crystal  theory  remark  result
film of tetragonal ZnSnP2(101) on tetragonal CuInSe2(101), fit 2  r²SCAN+rVV10 with dielectric-dependent hybrid r²SCAN band edges  this method missed its lab check  ΔEv (ZnSnP2 relative to CuInSe2) 0.27 eV; ΔEc (ZnSnP2 relative to CuInSe2) 1.27 eV
R-3m YOF(0001) on Fm-3m BaF2(111)  r²SCAN+rVV10 with HSE06 band edges  -  ΔEv (YOF relative to BaF2) 2.10 eV; ΔEc (YOF relative to BaF2) -0.07 eV
film of B3 BeTe(110) on tetragonal AlInP2(112) [zincblende (110)], fit 4  r²SCAN+rVV10 with dielectric-dependent hybrid r²SCAN band edges  this method missed its lab check  ΔEv (BeTe relative to AlInP2) 0.23 eV; ΔEc (BeTe relative to AlInP2) 0.58 eV
film of trigonal Ge2Sb2Te5(0001) on rhombohedral BaGeF6(11-20)  r²SCAN+rVV10 with HSE06 band edges  -  ΔEv (Ge2Sb2Te5 relative to BaGeF6) 6.08 eV; ΔEc (Ge2Sb2Te5 relative to BaGeF6) -2.14 eV
I4/mmm Sr2TiO4(001) on P21/c Bi2O3(10-1)  r²SCAN+rVV10 with HSE06 band edges  -  ΔEv (Sr2TiO4 relative to Bi2O3) -0.83 eV
film of monoclinic NdCuS2(001) on cubic Li2Te(110)  r²SCAN+rVV10 with HSE06 band edges  4f levels left out  ΔEv (NdCuS2 relative to Li2Te) 0.25 eV; ΔEc (NdCuS2 relative to Li2Te) -0.60 eV
P-4m2 HgCdTe2(100) [zincblende (110)] on Pnma YScO3(001)  r²SCAN+rVV10 with HSE06 band edges  -  ΔEv (HgCdTe2 relative to YScO3) 2.22 eV; ΔEc (HgCdTe2 relative to YScO3) -3.65 eV
film of tetragonal ZnGeAs2(101) on tetragonal CdSnP2(101), fit 3  r²SCAN+rVV10  not checked against measurements  ΔEv (ZnGeAs2 relative to CdSnP2) 0.40 eV; ΔEc (ZnGeAs2 relative to CdSnP2) 0.16 eV
R-3 Y6WO12(10-11) on I41/a SrAu2O4(110)  r²SCAN+rVV10 with HSE06 band edges  -  ΔEv (Y6WO12 relative to SrAu2O4) -0.64 eV; ΔEc (Y6WO12 relative to SrAu2O4) 0.65 eV
film of hexagonal LiO(10-10) on cubic ZnSe(110)  r²SCAN+rVV10 with HSE06 band edges  -  ΔEv (LiO relative to ZnSe) 1.38 eV; ΔEc (LiO relative to ZnSe) 3.40 eV
film of orthorhombic PbO(100) on tetragonal Na2HgO2(001)  r²SCAN+rVV10 with HSE06 band edges  -  ΔEv (PbO relative to Na2HgO2) -0.51 eV; ΔEc (PbO relative to Na2HgO2) -0.40 eV
film of cubic HfO2(110) on tetragonal GeO2(110)  r²SCAN+rVV10 with HSE06 band edges  -  ΔEv (HfO2 relative to GeO2) 0.76 eV; ΔEc (HfO2 relative to GeO2) 2.44 eV
P63mc CuI(11-20) on I41/a NbO2(101)  r²SCAN+rVV10 with HSE06 band edges  -  ΔEv (CuI relative to NbO2) -0.76 eV; ΔEc (CuI relative to NbO2) 0.31 eV
film of sodalite-type Ca4Al6O13(100) on cubic GaN(100)  r²SCAN+rVV10 with HSE06 band edges  -  ΔEv (Ca4Al6O13 relative to GaN) -2.21 eV; ΔEc (Ca4Al6O13 relative to GaN) 0.38 eV
film of cubic InAs(110) on tetragonal InGaSb2(100) [zincblende (110)], fit 3  r²SCAN+rVV10 with dielectric-dependent hybrid r²SCAN band edges  this method missed its lab check  ΔEv (InAs relative to InGaSb2) -0.69 eV; ΔEc (InAs relative to InGaSb2) -0.46 eV
film of cubic InP(110) on tetragonal CdGeAs2(110)  r²SCAN+rVV10 with dielectric-dependent hybrid r²SCAN band edges  not checked against measurements  ΔEv (InP relative to CdGeAs2) -0.47 eV; ΔEc (InP relative to CdGeAs2) 0.61 eV
film of cubic Ba2MgWO6(100) on rhombohedral CuGaO2(01-12)  r²SCAN+rVV10 with HSE06 band edges  -  ΔEv (Ba2MgWO6 relative to CuGaO2) -2.21 eV; ΔEc (Ba2MgWO6 relative to CuGaO2) -0.36 eV
film of half-Heusler YNiSb(110) on cubic CdSe(110)  r²SCAN+rVV10 with HSE06 band edges  -  ΔEv (YNiSb relative to CdSe) 1.54 eV; ΔEc (YNiSb relative to CdSe) 0.55 eV
P63/m Ba4Ta2O9(0001) on I-42m Cu2HgSiTe4(103)  r²SCAN+rVV10 with HSE06 band edges  -  ΔEv (Ba4Ta2O9 relative to Cu2HgSiTe4) -1.70 eV; ΔEc (Ba4Ta2O9 relative to Cu2HgSiTe4) 3.21 eV
film of cubic GaN(110) on hexagonal BeO(11-20)  r²SCAN+rVV10 with HSE06 band edges  -  ΔEv (GaN relative to BeO) 1.95 eV; ΔEc (GaN relative to BeO) -4.64 eV
film of tetragonal AlInAs2(100) [zincblende (110)] on monoclinic La2SiO5(10-1)  r²SCAN+rVV10 with HSE06 band edges  -  ΔEv (AlInAs2 relative to La2SiO5) 3.23 eV; ΔEc (AlInAs2 relative to La2SiO5) -1.61 eV
film of cubic InAs(110) on tetragonal CdZnTe2(100) [zincblende (110)], fit 3  HSE06  this method missed its lab check  ΔEv (InAs relative to CdZnTe2) 0.12 eV; ΔEc (InAs relative to CdZnTe2) -1.13 eV
film of cubic ScN(100) on cubic GaSb(100)  r²SCAN+rVV10 with HSE06 band edges  -  ΔEv (ScN relative to GaSb) -0.72 eV; ΔEc (ScN relative to GaSb) -0.41 eV
film of tetragonal HgCdTe2(100) [zincblende (110)] on orthorhombic Ag2O3(110)  r²SCAN+rVV10 with HSE06 band edges  -  ΔEv (HgCdTe2 relative to Ag2O3) 1.31 eV; ΔEc (HgCdTe2 relative to Ag2O3) 0.04 eV
film of tetragonal AlGaAs2(112) [zincblende (110)] on tetragonal CuGaSe2(110), fit 2  r²SCAN+rVV10 with dielectric-dependent hybrid r²SCAN band edges  not checked against measurements  ΔEv (AlGaAs2 relative to CuGaSe2) -0.03 eV; ΔEc (AlGaAs2 relative to CuGaSe2) 0.51 eV
film of tetragonal AlInP2(100) [zincblende (110)] on tetragonal InGaAs2(100) [zincblende (110)], fit 2  r²SCAN+rVV10 with HSE06 band edges  not checked against measurements  ΔEv (AlInP2 relative to InGaAs2) -0.89 eV; ΔEc (AlInP2 relative to InGaAs2) 0.73 eV
film of tetragonal AgAuF4(110) on trigonal Si3N4(10-10)  r²SCAN+rVV10 with HSE06 band edges  -  ΔEv (AgAuF4 relative to Si3N4) 0.12 eV; ΔEc (AgAuF4 relative to Si3N4) -3.73 eV
film of orthorhombic LiC(112) on orthorhombic InSbS3(001)  r²SCAN+rVV10 with HSE06 band edges  -  ΔEv (LiC relative to InSbS3) -0.94 eV; ΔEc (LiC relative to InSbS3) 1.56 eV
film of tetragonal RuIn3(001) on ferroelectric orthorhombic HfO2(100)  r²SCAN+rVV10 with HSE06 band edges  -  ΔEv (RuIn3 relative to HfO2) 4.50 eV; ΔEc (RuIn3 relative to HfO2) -0.98 eV
film of cubic ScAuSn(110) on orthorhombic Sb2Se3(100)  r²SCAN+rVV10 with HSE06 band edges  -  ΔEv (ScAuSn relative to Sb2Se3) 0.88 eV; ΔEc (ScAuSn relative to Sb2Se3) -0.31 eV
R-3m YOF(0001) on Immm Na2PtO2(010)  r²SCAN+rVV10 with HSE06 band edges  -  ΔEv (YOF relative to Na2PtO2) -2.97 eV; ΔEc (YOF relative to Na2PtO2) 0.50 eV
film of tetragonal ZnSnAs2(100) on tetragonal ZnGeAs2(100), fit 3  HSE06  not checked against measurements  ΔEv (ZnSnAs2 relative to ZnGeAs2) 0.01 eV; ΔEc (ZnSnAs2 relative to ZnGeAs2) -0.37 eV